Computed values

Cs-K-Au-Bi compound CsKAuBi in #40 | WC (remark: doubtful: it includes the strain energy of another functional's geometry) | alloy formation enthalpy from the Cmcm parent compounds Cs₂AuBi and K₂AuBi: 12.53 meV atom⁻¹